Simulation summary

Formula	Case	Theory	Remark	Result
bare cubic TaN(100), distorted	Zr atom (bonded to 4 Cl, and to N and 2 Ta of the surface) of intact adsorbed ZrCl4, coverage 0.65 per nm²	r2SCAN ΔSCF on r2SCAN+rVV10 geometries	not checked against measurements; the thin slab distorts; the surface is metastable, as it has a lower form; the slab is probably too thin, so it may be 0.4 eV off; less sure for a transition metal in a compound	core-level Zr 3d5/2 binding-energy shift (relative to Zr bonded to 4 Cl in gaseous ZrCl4, after adding the adsorbate-free surface's work function) -6.10 eV; initial-state part of the Zr 3d5/2 shift (relative to Zr bonded to 4 Cl in gaseous ZrCl4, after adding the adsorbate-free surface's work function) -2.59 eV; final-state (screening) part of the Zr 3d5/2 shift (relative to Zr bonded to 4 Cl in gaseous ZrCl4, after adding the adsorbate-free surface's work function) -3.51 eV
bare Cu(100)	Zr atom (bonded to 4 Cl, and to 5 Cu of the surface) of intact adsorbed ZrCl4, coverage 0.99 per nm²	PBEsol ΔSCF on r2SCAN+rVV10 geometries	not checked against measurements; less sure for a transition metal in a compound	core-level Zr 3d5/2 binding-energy shift (relative to Zr bonded to 4 Cl in gaseous ZrCl4, after adding the adsorbate-free surface's work function) -3.91 eV
pristine monoclinic ZrO$_2$($\bar{1}$11)	surface Zr atom (bonded to 6 O, and to Cl of the adsorbate; 1.3 Å below the adsorbate-free surface's top heavy atom; one of 4 alike) beside reacted SiMeCl3 (split into CH3Cl2Si (on O and Zr) and Cl (on Zr)), at a coverage of 0.75/nm²	r2SCAN ΔSCF on r2SCAN+rVV10 geometries	its lab check passed, but had no case like this; other products may be lower; less sure for a transition metal in a compound	core-level Zr 3d5/2 binding-energy shift (relative to the substrate's own line) 0.08 eV; initial-state part of the Zr 3d5/2 shift (relative to the substrate's own line) 0.08 eV; final-state (screening) part of the Zr 3d5/2 shift (relative to the substrate's own line) 0.00 eV
β-Si$_3$N$_4$(10$\bar{1}$0) (4.5 NH$_2$/nm², 4.5 NH/nm²)	Zr atom (bonded to 4 Cl, and to 2 N of the surface) of intact adsorbed ZrCl4, at a coverage of 0.76/nm²	PBEsol ΔSCF on r2SCAN+rVV10 geometries	not checked against measurements; less sure for a transition metal in a compound	core-level Zr 3d5/2 binding-energy shift (relative to Zr bonded to 4 Cl in gaseous ZrCl4) -3.14 eV